{"formula": "Si", "case": "B interstitial, charge 0, spin 1/2, about Cs symmetry, nucleus: Si with 1 B at 2.02 Å and 3 Si at 2.35 to 2.38 Å, 2.02 Å from the atom with the most spin", "xc": "r2SCAN on HSE06 geometries", "remark": "this charge is never the stable one", "integrated spin magnetization in the atom's Voronoi volume [electrons]": 0.008}